Simulation summary

formula, case, method, remark, result
CH₂CC(a) → CH₂(a) + C2(a) at the Al-terminated NiAl(100) surface, -, harmonic transition-state theory on r2SCAN+rVV10//rev-vdW-DF2, the same calculation in rev-vdW-DF2 missed its lab check on barriers, "200 °C forward rate constant, log10(k/s⁻¹) -5.0; 300 °C forward rate constant, log10(k/s⁻¹) -1.8; 400 °C forward rate constant, log10(k/s⁻¹) 0.5; base-10 logarithm of the per-site reverse rate constant in s⁻¹ at 300 °C and unit coverages -0.9"
adsorbate-free Al(111) surface, "ordered monolayer of the thiol C2H6S (R-SH → RS* + ½ H2, R = ethyl), grafting density 3.63 molecules/nm², 1 per simulation cell", rev-vdW-DF2, this kind of calculation missed its lab check, "monolayer thickness (top atom of the uncoated surface to top atom of the molecules, excluding H) 3.8 Å"
3C-GaP, "nearest-neighbor S_P–V_Ga pair, most stable configuration of each charge state", HSE06, the spin is unsure; not checked against measurements, "Ω_rel at q = 0 -7.6 Å^3; formation energy sensitivity to equibiaxial tensile strain in the (001) plane for the defect with charge 0, ∂E_form/∂ε 48 meV/%; strain derivative of the defect formation energy for uniaxial stress along [110] (tensile strain positive), charge state 0, minimum over defect orientations -4 meV/%; dE_f/dε for uniaxial stress ∥ [110] (ε > 0 in tension, q = 0, max. over orientations) 51 meV/%"
manganese at a Σ13 (510)[001] symmetrical tilt grain boundary in body-centered cubic molybdenum, "substitutional at Mo site, 3.95 solute atoms/nm²", PBEsol + Landauer transport, the same calculation in r2SCAN missed its lab check on pure metals' clean boundaries; the functionals differ widely on the added resistance; what a magnetic solute adds depends strongly on the functional; the functionals differ on the solute's moment; may not be converged; its magnetic state is unsure, specific resistance of the spin-up channel 1.25 fΩ m²; spin-down RA product 1.25 fΩ m²